First-principles data

monoclinic TlCuSeO5H (#11) / r²SCAN+rVV10 / nearest neighbours (H–O) 0.97 Å / nearest neighbours (Se–O) 1.63 Å / nearest neighbours (Cu–O) 1.91 Å / nearest neighbours (Tl–O) 2.64 Å
cubic V2TiO7 (#205) / r2SCAN / nearest neighbours (V–O) 1.68 Å / nearest neighbours (Ti–O) 1.94 Å
monoclinic MnSbSe4 (#12) / r²SCAN+rVV10 / nearest neighbours (Mn–Se) 2.49 Å / nearest neighbours (Sb–Se) 2.73 Å
CuNbN2 (R-3m) / r2SCAN / nearest neighbours (Cu–N) 1.84 Å / nearest neighbours (Nb–N) 2.10 Å
cubic FeLiRb2F6 (#225) / r²SCAN+U / nearest neighbours (Fe–F) 1.96 Å / nearest neighbours (Li–F) 2.14 Å / nearest neighbours (Rb–F) 2.90 Å
monoclinic In2ScF5 (#15) / r2SCAN / nearest neighbours (Sc–F) 2.00 Å / nearest neighbours (In–F) 2.31 Å
La6MnSn2S14 (P3) / r2SCAN / nearest neighbours (Sn–S) 2.35 Å / nearest neighbours (Mn–S) 2.62 Å / nearest neighbours (La–S) 2.85 Å
natisite-type TiLi2SiO5 / r2SCAN / nearest neighbours (Si–O) 1.63 Å / nearest neighbours (Ti–O) 1.71 Å / nearest neighbours (Li–O) 2.05 Å
triclinic IrP2O7 (#2) / r2SCAN / nearest neighbours (P–O) 1.50 Å / nearest neighbours (Ir–O) 1.96 Å
tetragonal GaInZnS4 (#82) / r2SCAN / nearest neighbours (Ga–S) 2.28 Å / nearest neighbours (Zn–S) 2.34 Å / nearest neighbours (In–S) 2.48 Å
orthorhombic ordered Mg0.75Cd0.25O (#31) / r2SCAN / nearest neighbours (Mg–O) 1.96 Å / nearest neighbours (Cd–O) 2.18 Å
YAsSe (Pnma) / r2SCAN / nearest neighbours (As–As) 2.56 Å / nearest neighbours (Y–Se) 2.89 Å